Crystal & System & Method & Remark & Transition-state energy relative to the isolated neutral passivated site and gas-phase H$_{2}$ [eV] \\
\hline
Ga3≡N• dangling bond near the Si$_{3}$N$_{4}$/polar GaN interfaces & 0.8 Å into the GaN from interface 2, the N face, (000-1), of GaN against Si3N4, total charge 0, reaction: N-H + H′2 → N-H′ + HH′ & hybrid DFT (HSE06) & one path at one site in one model; more than one step, with one saddle converged; not checked against measurements & 2.12 \\